First-principles data

LiAlS2 (I-42d) by HSE → calculated minimum vertical gap between the valence and conduction bands 4.60 eV, D_calc 2.05 g/cm³, formation energy ΔEcp relative to the most competing phases -82 meV atom⁻¹
rhombohedral La2GeI2 (R-3m) by r²SCAN+rVV10 → formation energy per atom -1.49 eV per atom
hexagonal Li5Sb (P6/mmm) by GGA-PBE → D_calc 2.47 g/cm³, E_coh per atom 2.21 eV per atom, electronic density of states at the Fermi level N(EF) 0.11 per eV per atom
SrSeO3 (P21/c) by GGA-PBE → formation energy ΔEcp relative to the most competing phases -104 meV atom⁻¹
cubic tetrafluorosilane (I-43m) by optB86b-vdW → net magnetization 0.00 μB/atom
tetragonal CaPdSi3 (I4mm) by r²SCAN → formation energy per atom -0.52 eV per atom
tetragonal Al3B2P3O12(PO4)2 (I-4), compare: mixture by RPBE against the same mixture → energy above the competing-phase mixture (RPBE) 16 meV atom⁻¹
ZnFe3O4 (C2/c) by PBE+U → volume 10.6 Å³ per atom